Calculations on the Ti-Cu-In compound TiCuIn (Cmcm) with r²SCAN yield an average net Bader charge per Ti atom of 1.06 e, an average net Bader charge per Cu atom of -0.64 e and an average net Bader charge per In atom of -0.41 e.
Calculations on Ba₂HfVO₆ (barium hafnium vanadium oxide) (I4/mmm) with r²SCAN+U shifted to the HSE06 gap yield a RI at 589 nm (polarization ⊥ c) of 2.18 and a n_c(589 nm) of 2.30.